Computed values

crystal & symmetry & system & method & remark & result \\
\hline
trigonal GaAl$_{2}$Sb$_{3}$ & P3m1, trigonal & - & revPBE+D3(BJ) & - & hole mass (harmonic mean over directions) 0.134 m_e \\
monoclinic ordered InP$_{0.375}$As$_{0.625}$ & Pm, monoclinic & Pm order with 46% unlike pairs & LAK & - & hole mass (harmonic mean over directions) 0.153 m_e \\
hexagonal Lu$_{2}$GaScO$_{6}$ & P$\bar{6}$m2, hexagonal & +1.5% uniaxial strain along [1-100] & LDA & - & hole mass (harmonic mean over directions) 1.392 m_e; energy relative to the unstrained cell 1.479 meV/atom; uniaxial stress, positive in tension 2.764 GPa \\
orthorhombic ordered Hf$_{0.25}$Ti$_{0.75}$O$_{2}$ & Cmmm, orthorhombic & +0.75% biaxial strain in the (010) plane & PBE & - & hole mass (harmonic mean over directions) 2.460 m_e; energy relative to the unstrained cell 2.234 meV/atom; mean in-plane stress, positive in tension 4.202 GPa \\
trigonal Ga$_{3}$AlIn$_{2}$N$_{6}$ & P31m, trigonal & +3% uniaxial strain along [1-100], other dimensions held & r2SCAN & - & hole mass (harmonic mean over directions) 0.405 m_e; energy relative to the unstrained cell 10.23 meV/atom; uniaxial stress, positive in tension 8.538 GPa \\
trigonal ordered Cd$_{0.5}$Zn$_{0.5}$S$_{0.5}$Se$_{0.5}$ & P3m1, trigonal & +1.5% biaxial strain in the (0001) plane, other dimensions held & PBEsol & - & hole mass (harmonic mean over directions) 0.288 m_e; energy relative to the unstrained cell 3.796 meV/atom; mean in-plane stress, positive in tension 1.917 GPa \\
tetragonal ScH$_{2}$F & P4/mmm, tetragonal & - & PBE & - & hole mass (harmonic mean over directions) 0.669 m_e; shear modulus (Hill average) 26.79 GPa; Young's modulus (Hill average) 69.19 GPa; elastic constant C11 114.6 GPa; elastic constant C12 4.23 GPa \\
trigonal ordered In$_{0.5}$Ga$_{0.125}$Sc$_{0.375}$N & P3m1, trigonal & - & PBEsol & - & hole mass (harmonic mean over directions) 0.479 m_e \\
tetragonal magnesia & P4$_{2}$/mnm, tetragonal & +2% uniaxial strain along [001] & PBE & - & hole mass (harmonic mean over directions) 2.025 m_e; energy relative to the unstrained cell 1.902 meV/atom; uniaxial stress, positive in tension 2.400 GPa \\
Zn2SiO4 & I-42d & -0.75% biaxial strain in the (001) plane & r2SCAN & - & hole mass (harmonic mean over directions) 2.929 m_e; energy relative to the unstrained cell 0.569 meV/atom; mean in-plane stress, positive in tension -0.974 GPa \\
tetragonal strontium titanium oxide & P4mm, tetragonal & +1.6% biaxial strain in the (001) plane, other dimensions held & r2SCAN & doubtful & hole mass (harmonic mean over directions) 1.195 m_e \\
monoclinic Pb$_{5}$CdS$_{4}$Se$_{2}$ & C2/m, monoclinic & - & PBE & - & hole mass (harmonic mean over directions) 0.260 m_e \\
LaVAs2Cl2 & Pm & - & PBE & doubtful & hole mass (harmonic mean over directions) 1.047 m_e \\
rhombohedral InAlO$_{3}$ & R32, rhombohedral & on the lattice of InGaO3 & vdW-DF-cx & - & hole mass (harmonic mean over directions) 2.234 m_e \\
monoclinic soda ash & C2/m, monoclinic & +3% biaxial strain in the (001) plane & r2SCAN & doubtful & hole mass (harmonic mean over directions) 3.619 m_e \\
tetragonal GeSi$_{11}$ & P$\bar{4}$m2, tetragonal & +3.6% biaxial strain in the (001) plane, other dimensions held & r2SCAN & - & hole mass (harmonic mean over directions) 0.191 m_e; energy relative to the unstrained cell 34.18 meV/atom; mean in-plane stress, positive in tension 6.986 GPa \\
trigonal Rb$_{2}$PdC$_{2}$ & P$\bar{3}$m1, trigonal & on the lattice of K2PdC2 & r2SCAN & doubtful & hole mass (harmonic mean over directions) 0.590 m_e \\
triclinic RbAgIn$_{2}$Br$_{8}$ & P$\bar{1}$, triclinic & at 1 GPa & GLLB-SC & doubtful & hole mass (harmonic mean over directions) 1.770 m_e \\
rhombohedral ordered Ge$_{0.625}$Si$_{0.375}$ & R3m, rhombohedral & +2.25% uniaxial strain along [0001] & PBE & - & hole mass (harmonic mean over directions) 0.106 m_e \\
tetragonal NaScTi$_{2}$O$_{6}$ & P4/mmm, tetragonal & - & r2SCAN+rVV10 & - & hole mass (harmonic mean over directions) 1.167 m_e \\
monoclinic Hf$_{2}$N$_{2}$O & Cm, monoclinic & +6.75% shear strain between [010] and [100] & PBEsol & doubtful & hole mass (harmonic mean over directions) 1.167 m_e \\
monoclinic ordered MgTe$_{0.75}$S$_{0.25}$ & Cm, monoclinic & - & PBEsol & - & hole mass (harmonic mean over directions) 0.495 m_e \\
Lu2Ge2O5 & P-3m1 & - & BLYP & - & hole mass (harmonic mean over directions) 1.866 m_e \\
monoclinic ordered Ga$_{0.5}$Al$_{0.5}$As$_{0.875}$Sb$_{0.125}$ & Pm, monoclinic & -1% uniaxial strain along [001] & PBE+D4 & - & hole mass (harmonic mean over directions) 0.148 m_e \\